Calculated properties

According to DFT-r2SCAN, zinc at an interstitial site in ordered AlSb0.125As0.875 (F-43m, No. 216) (ordered phase of the alloy) (remark: this charge state isn't settled) has a Q_Bader(Zn), q = +2 of 0.57 e and a Q_Bader(Zn), q = 0 of -0.22 e.